Ti-In-Bi compound Ti6InBi [P-6m2, no. 187] | PET-MAD-S 1.6 (machine-learned potential) | formation energy -0.19 eV per atom
LiSr2CuBi2 [P-6m2] | r2SCAN meta-GGA | formation energy -0.81 eV per atom
magnesium aluminum boride (Mg2AlB6) [R-3m, no. 166] | DFT (PBEsol) | formation energy -0.14 eV per atom
niobium rhenium sulfide (Nb3ReS8) [R3m, no. 160] | r2SCAN meta-GGA (remark: doubtful: it includes the strain energy of another functional's geometry) | formation energy -1.14 eV per atom
Zr-Nb-Fe compound ZrNbFe2 [P4/mmm, no. 123] | r2SCAN meta-GGA | formation energy 0.01 eV per atom
copper silver bromide (CuAg3Br4) [P-43m, no. 215] | r²SCAN+D3(BJ) (remark: doubtful: it includes the strain energy of another functional's geometry) | formation energy -0.48 eV per atom
indium aluminum arsenide (In5AlAs6) [P-4m2, no. 115] | DFT (PBEsol) | formation energy -0.23 eV per atom
Li2LaBiSeS3 [Pm, no. 6] | DFT (PBEsol) | formation energy -1.29 eV per atom
ordered TlGaS0.5Se1.5 [R3m, no. 160] | BEEF-vdW | formation energy -0.33 eV per atom
Pd-In compound Pd7In [Fm-3m, no. 225] | revTPSS | formation energy -0.24 eV per atom
iron palladium phosphide (Fe3PdP) [Pm-3m, no. 221] | rVV10 | formation energy 0.34 eV per atom
gamma-Sr2GeSe4 | PBEsol+D3(BJ) | formation energy -1.32 eV per atom
Ir-Al-Cu compound IrAlCu2 [P4mm, no. 99] | HSE06 hybrid DFT | formation energy -0.38 eV per atom
Mg-Sc-Ga compound MgScGa2 [P4/mmm, no. 123] | HSE06 hybrid DFT | formation energy -0.50 eV per atom
lead mercury sulfide (Pb4HgS5) [I4, no. 79] | DFT (PBEsol) | formation energy -0.45 eV per atom
MgHg3SeTe3 [R3m] | PET-MAD-S 1.6 (machine-learned potential) | formation energy -0.45 eV per atom